Computed values

Hf4CuGa (space group I422) was studied in PBEsol, where its lowest q = 0 optical phonon frequency ν_opt (minus sign if imaginary) equals 79.61 1/cm.
Zr4SiC2Sb (space group P-6m2) was studied in MACE-MPA-0 (machine-learned potential), where its cell volume per atom equals 17.0 A^3/atom.
ordered Hf0.25Zr0.75S0.75Se1.25 (space group P3m1) was studied in LDA (remark: doubtful: the gap is so narrow that the bands may be inverted), where its electron effective mass equals 0.50 mₑ.
Within r²SCAN+SOC, In3AlSb4 (space group Pm) is found to have a cell volume per atom of 33.6 A^3/atom.
Within r²SCAN, RbKCa2P2 (space group P4mm) is found to have a direction-averaged hole mass mh (harmonic mean) of 1.104 mₑ.
RbCdClBr2 (space group P2_1/m) (biaxially strained by +0.75% in the (001) plane) was studied in PBEsol (remark: without LO-TO splitting), where its maximum zone-center phonon frequency (no LO-TO splitting) equals 253 1/cm.
BaLu2Ag3 (space group P4/mmm) was studied in r²SCAN+SOC, where its E_f equals -0.26 eV per atom.
MgCd2Zn (space group Fm-3m) was studied in LDA, where its lowest q = 0 optical phonon frequency ν_opt (minus sign if imaginary) equals 90.13 1/cm.